Computed values

r2SCAN+D4 gives Ti3Te2 in I4/mmm a magnetic moment per atom of 0.00 μB/atom.

DFT (r2SCAN) predicts that FKO10Si4Sr2 in P-1 has an atomic volume of 14.2 Å³/atom.

band alignment (HSE06, as a correction to r2SCAN+rVV10) gives the (100) surface of MgZnS2 in P-4m2 (remark: from the mean of two faces 0.7 eV apart) a height of the HSE06 conduction band edge above the water reduction level at pH 7 of 0.91 eV, a HSE06 driving force for water oxidation at pH 7 of 1.73 eV and a lower of the HER and OER driving forces at pH 7 for the most stable facet (HSE06) of 0.91 eV.

hybrid DFT (HSE06) predicts that BeSe2Zn in Pna21 has a computed minimum direct energy gap of 3.68 eV.

r2SCAN+rVV10 predicts that Li2MgGe in F-43m has a magnetic moment per atom of 0.00 μB/atom.

r2SCAN+rVV10 predicts that La3GaSe2 in Immm has a shear modulus of 35 GPa and a modulus of elasticity of 90 GPa.

DFT (r2SCAN) gives the (10-12) surface plane of CaPbZn in P63/mmc a work function Φ of 3.42 eV.

the study of adsorption in HSE06+D4 (starting from r2SCAN's structures) predicts that the (1-10) surface plane of BaNbO6PrSr in P-1 (slab: large) has an adsorption energy E_ads of CO calculated using HSE06 with the D4 dispersion correction of -0.44 eV.

DFT (r2SCAN) predicts that the (0001) surface plane of Ir3O8Sr2 in R-3m has a specific surface energy of 0.83 J/m².

r2SCAN, Reuss's bound at 300 K gives RuTa5 in C2/m a bulk modulus in the Reuss approximation at T = 300 K from the r2SCAN meta-GGA of 221.5 GPa.

the study of a defect (r2SCAN, against HSE06's band edges) predicts that a B interstitial defect (B_{i}) in CuO8TbW2 in P-1 has a defect formation energy at mid-gap under the most favorable growth conditions of 4.07 eV and a midgap interstitial formation energy E_form relative to the elemental phase of -0.17 eV.

r2SCAN+rVV10 gives SrZr(PO4)2 in P-1 a magnetic moment per atom of 0.00 μB/atom.

DFT (r2SCAN) predicts that BaMn3O6 in C2 has an atomic volume of 12.2 Å³/atom.

DFT (r2SCAN) gives the (411) surface of gamma-Au5Zn8 in I-43m a specific surface energy of 0.96 J/m².

DFT (r2SCAN) gives Pd4Si2Sr in P42/mnm a shear modulus of 50 GPa and a modulus of elasticity of 132 GPa.

DFT (r2SCAN) predicts that the (20-3) surface plane of Ba2Cd2Cu2S5 in C2/m has a specific surface energy of 0.44 J/m².

hybrid DFT (HSE06) predicts that strontium gallium tantalate in I4/m has a computed VBM–CBM gap of 5.73 eV.

DFT (r2SCAN) gives a neutral N vacancy in Zn3MoN4 in Pmn21 (N-rich) a formation energy E_f of 2.82 eV.

DFT (r2SCAN) gives a H interstitial defect (H_{i}) in Cu2InPd8 in C2/m an E_bind (single H interstitial) of 0.14 eV, a volume change on inserting one H atom of 2.5 Å3 and a change in total magnetization of the cell upon insertion of one H atom of 0.00 Bohr magnetons.

r2SCAN+rVV10 gives the (100) surface plane of LaPbSe3 in P21/c a VBM depth below vacuum of 4.82 eV.

DFT (r2SCAN) predicts that LaN3O3SrTa2 in Pc has a ρ of 8.51 g cm⁻³, a formation energy ΔEcp relative to the most competing phases of 0 meV per atom and a cohesive energy of 6.92 eV/atom.

DFT (r2SCAN) gives Cu3SSe2TaTe in Cm a bulk modulus K of 39 GPa.

hybrid DFT (HSE06) predicts that As7Ge4InRb2 in Cm has a computed VBM–CBM gap of 0.84 eV.

r2SCAN+rVV10 predicts that the (0001) surface of PrIrCl in P-3m1 has a specific surface energy of 0.11 J/m².